| compound | space group | system | method | remark | result |
|---|---|---|---|---|---|
| NbB2 | P-3m1 | substitutional vanadium on the niobium site, 1 in 18 | PBEsol | - | average DOS within approximately ±0.4 eV of the Fermi level 0.348 states/eV per atom |
| AlAu4 | I4/m | H_i⁰ center, 25-atom cell, Au-rich | SevenNet-l3i5 (machine-learned potential) | - | ΔEf 0.61 eV |
| MgF2 | Pbcn | (010) surface, 11.1 Å film | SevenNet-l3i5 (machine-learned potential) | - | specific surface energy 0.66 J m⁻² |
| (11-20) Ga3NPSb surface | P3m1 | 7.5 Å film | HSE06 | doubtful: it includes the strain energy of another functional's geometry | specific surface energy 0.06 J m⁻² |
| PtNbS2TeSe | P1 | - | LDA | - | average DOS within approximately ±0.4 eV of the Fermi level 0.495 states/eV per atom |
| WZr4Ge3 | I4/mcm | - | PBEsol | - | average DOS within approximately ±0.4 eV of the Fermi level 0.594 states/eV per atom; Hill-averaged shear modulus GH 79.08 GPa; Hill-averaged Young's modulus 203.1 GPa; elastic stiffness c11 292.5 GPa; elastic stiffness c12 115.6 GPa; elastic stiffness c13 74.05 GPa |
| ordered Mg0.5Cd0.5Te0.5Se0.5 | Cc | - | PBEsol | - | electron band mass 0.13 m_0 |
| (010) Pb3SSe2 surface | P2_1/m | 8.5 Å film | PBEsol | - | conduction band minimum below the vacuum level 3.58 eV |
| Fe4Co5 | I4/mmm | - | r2SCAN | - | magnetic moment per atom 2.30 Bohr magnetons per atom |
| PtRhGe | F-43m | Ni_Rh center, 1 in 8 | r²SCAN+rVV10 | - | average DOS within approximately ±0.4 eV of the Fermi level 0.312 states/eV per atom |
| CoOsBaO6 | P312 | Os_i⁰ center, 27-atom cell | HSE06 | - | calculated largest Eg near the Fermi energy 0.474 eV; calculated occupied-unoccupied gap 0.474 eV; net spin magnetization integrated over the cell 1 μB; maximum site-projected spin moment 1.555 μB |
| NbO | Pm-3m | (110) surface, 3.9 Å film | PBEsol | - | work function Φ 3.19 eV |
| CsHSe | P-1 | H_i⁰ center, 36-atom cell | LDA | - | net spin magnetization integrated over the cell 1 μB; maximum site-projected spin moment 0.334 μB |
| La2CuO4 | Cmce | Hf substituting for Cu, 1 in 4 | PBEsol | - | average DOS within approximately ±0.4 eV of the Fermi level 0.106 states/eV per atom |
| AlAs | - | As_i⁰ center, 32-atom cell, Al-rich | SevenNet-l3i5 (machine-learned potential) | - | ΔEf 3.48 eV |
| NaTaN2 | I-42d | (110) surface, 15.0 Å film | HISS | - | calculated direct gap Eg,dir 2.579 eV |